Simulation summary

non-crystalline InGaZnO₄, O atom (of a hydroxyl; neighbours In at 2.23 Å (which has 5 O), In at 2.31 Å (6 O), In at 2.34 Å (3 O); H at 0.977 Å; 0.98 Å from the defect) at interstitial H (charge -1; as a hydroxyl; nearest metals In at 2.5 Å, In at 2.5 Å, In at 2.6 Å, Zn at 2.9 Å and Ga at 3.1 Å) by LAK ΔSCF on r2SCAN geometries (remark: a learned potential made the glass; metals trap two of the electrons, and in HSE06 such forms are almost never as stable as charge +1; includes a lasting rearrangement of the glass; without the cell's charged background, about 0.2 eV higher per unit of positive charge) → O 1s core-level shift (CLS) from the mean O binding energy in the pristine film 2.04 eV
α-cristobalite SiO₂ (101) with silanol number αOH = 4.9 nm⁻² (single silanols), O atom (in C13H17HfO; bonded to C and Hf; accepting 2 H bonds from O) of the adsorbed product of the step O-H* + Hf(MeCp)2Me(OMe) → O-Hf(MeCp)2(OMe)* + CH4, adsorbed at an areal density of 0.61/nm² by PBEsol ΔSCF on r2SCAN+rVV10 geometries (remark: not checked against measurements; the product may have lower forms) → core-level O 1s binding-energy shift (relative to O bonded to C and Hf in gaseous Hf(MeCp)2Me(OMe)) 0.62 eV
clean (-111) face of ZrO₂ in the monoclinic phase, O atom (in HO2; bonded to H and O, and to Zr of the surface) of reacted H2O2 (split into HO2 (on Zr) and H (on O)), adsorbed at an areal density of 0.75/nm² by PBEsol ΔSCF on r2SCAN+rVV10 geometries (remark: not checked against measurements; other products may be lower; less sure, as electrons probably drifted into a level that the hole pulls down) → ΔEB(O 1s) relative to gas-phase H₂O₂ (O bonded to H and O) -2.40 eV
Si(001)–SiO₂ interface model 3, O atom (bonded to 2 Si at 1.60 Å with an angle of 162°; 3.2 Å from the defect's centre; 2.2 Å into the amorphous SiO2 from the interface) at a Si dangling bond (backed by three Si) with added F (charge 0; 0.1 Å into the Si from the interface) in a stack by r2SCAN ΔSCF on HSE06 geometries (remark: atoms' shifts narrowly missed their lab check; one small model of the interface) → O 1s core-level shift with respect to the mean binding energy in the interior of a-SiO₂ without the defect -0.18 eV